First-principles data

Formula, Symmetry, Case, Theory, Result
trigonal indium(I) selenide, P-3m1, biaxially strained by -1% in the (11-20) plane, TM, electronic DOS in a window of about ±0.2 eV centered on the Fermi energy 0.328 states/eV per atom; average Fermi velocity 9.534 10⁵ m/s
Ga6NP5, Pmm2, -, DFT-HSE06, theoretical E_gap 1.03 eV